Calculated properties

compound  space group  system  functional  workfunction [eV]
SnV2O6  P-31m  (11-22) slab  DFT (r2SCAN)  5.4
Os3Ge7  Im-3m  (110) slab  DFT (r2SCAN)  4.6